* m-HfO2(001) on a-SiO2, O atom (bonded to 2 Si at 1.61 to 1.62 Å with an angle of 129°; 4.8 Å from the defect's centre; 6.1 Å into the amorphous SiO2 from the other interface) at interstitial H (charge -1; 5.2 Å into the amorphous SiO2 from the interface) in a stack: r²SCAN ΔSCF on HSE06 geometries (remark: atoms' shifts narrowly missed their lab check; one small model of the interface; includes this model's interface dipole) O 1s core-level shift relative to the mean binding energy inside the defect-free monoclinic HfO2 1.14 eV